First-principles data

rhombohedral B₄C (space group R3̄m, rhombohedral)
functional: SCAN
density: 2.51 g/cm³
measured: density = 2.5 g/cm³ (bulk ceramic)

NiAl2(P2S6)S2 (space group C2/m)
functional: r2SCAN+rVV10
density: 2.77 g/cm³
energy above competing phases: 35 meV/atom
cohesive energy: 4.07 eV/atom

monoclinic FePdSb₄ (space group P2/m, monoclinic)
functional: r2SCAN+rVV10
density: 8.30 g/cm³
energy above competing phases: 25 meV/atom
cohesive energy: 3.58 eV/atom
states at Fermi level: 0.19 per eV per atom

triclinic AuWSiTe₃ (space group P1̄, triclinic), spin-restricted
functional: r2SCAN+rVV10
density: 8.25 g/cm³
cohesive energy: 4.15 eV/atom
states at Fermi level: 0.163 per eV per atom

hexagonal NaBe₃AlC₂H₂ (space group P6₃mc, hexagonal)
functional: DFT (r2SCAN)
density: 2.08 g/cm³
cohesive energy: 4.18 eV/atom

hexagonal Ti₃W₂B₄C₃ (space group P6̄m2, hexagonal)
functional: DFT (r2SCAN)
density: 8.70 g/cm³
cohesive energy: 7.20 eV/atom
states at Fermi level: 0.31 per eV per atom

trigonal CaB₂TeO₆ (space group P3̄1c, trigonal)
functional: DFT (r2SCAN)
density: 4.00 g/cm³
energy above competing phases: 121 meV/atom
cohesive energy: 5.64 eV/atom

Ta2B (space group I4/mcm), no spin
functional: DFT (r2SCAN)
density: 15.20 g/cm³
cohesive energy: 7.95 eV/atom
states at Fermi level: 0.439 per eV per atom
measured: Ta2B (C16, I4/mcm): density = 15.18 g/cm³ (X-ray density)

V4MnNiIrSn (space group R3m)
functional: DFT (r2SCAN)
density: 9.34 g/cm³
energy above competing phases: 155 meV/atom
cohesive energy: 4.85 eV/atom
states at Fermi level: 0.45 per eV per atom

triclinic TiRu₃O₆ (space group P1̄, triclinic)
functional: r2SCAN+U
density: 6.76 g/cm³
energy above competing phases: 110 meV/atom
states at Fermi level: 0.37 per eV per atom

Ga2TiO2 (space group P-3m1)
functional: DFT (r2SCAN)
density: 4.39 g/cm³
energy above competing phases: 237 meV/atom
cohesive energy: 4.97 eV/atom
states at Fermi level: 0.42 per eV per atom

orthorhombic Mn₂BO₄ (space group Pnma, orthorhombic)
functional: r2SCAN+U
density: 4.41 g/cm³

Li2Mn2CoRhSb2 (space group P-4m2)
functional: DFT (r2SCAN)
density: 7.55 g/cm³
cohesive energy: 3.47 eV/atom
states at Fermi level: 0.29 per eV per atom

monoclinic CmPS₃ (space group P2₁/c, monoclinic)
functional: r2SCAN+rVV10
density: 5.55 g/cm³
energy above competing phases: 151 meV/atom
cohesive energy: 4.55 eV/atom

triclinic RuWO₄N (space group P1̄, triclinic)
functional: r2SCAN+rVV10
density: 7.81 g/cm³
energy above competing phases: 69 meV/atom
cohesive energy: 6.00 eV/atom

cubic MgTi₃N (space group Pm3̄m, cubic)
functional: DFT (r2SCAN)
density: 4.14 g/cm³
energy above competing phases: 97 meV/atom
cohesive energy: 4.89 eV/atom
states at Fermi level: 0.59 per eV per atom

triclinic RuCu₃Si₃ (space group P1, triclinic)
functional: DFT (r2SCAN)
density: 6.96 g/cm³
energy above competing phases: 78 meV/atom
cohesive energy: 4.78 eV/atom

FeGe2 (space group P4/mmm)
functional: DFT-PBEsol
density: 7.89 g/cm³
energy above competing phases: 58 meV/atom
states at Fermi level: 0.42 per eV per atom
measured: FeGe2 (tetragonal, I4/mcm): density = 7.7 g/cm³

triclinic AlB₈ (space group P1̄, triclinic)
functional: DFT (r2SCAN)
density: 2.64 g/cm³
energy above competing phases: 6 meV/atom
cohesive energy: 5.94 eV/atom
states at Fermi level: 0.04 per eV per atom

cubic Ni₂AlO₄ (space group P4₃32, cubic)
functional: DFT (r2SCAN)
density: 5.22 g/cm³
energy above competing phases: 56 meV/atom
cohesive energy: 5.33 eV/atom

tetragonal CdTh₃Pa₂Te₄ (space group P4/mmm, tetragonal), spin-restricted
functional: r2SCAN+rVV10
density: 10.88 g/cm³
cohesive energy: 5.18 eV/atom
states at Fermi level: 1.002 per eV per atom

tetragonal ZnBe₂S₃ (space group I4/mmm, tetragonal)
functional: r2SCAN+rVV10
density: 2.87 g/cm³
energy above competing phases: 261 meV/atom
cohesive energy: 4.00 eV/atom

rhombohedral NiTeO₃ (space group R3̄, rhombohedral)
functional: r2SCAN+U
density: 5.12 g/cm³
energy above competing phases: 18 meV/atom

orthorhombic TaPt₂B (space group Pnma, orthorhombic)
functional: DFT (r2SCAN)
density: 17.81 g/cm³
energy above competing phases: 178 meV/atom
cohesive energy: 6.92 eV/atom
states at Fermi level: 0.12 per eV per atom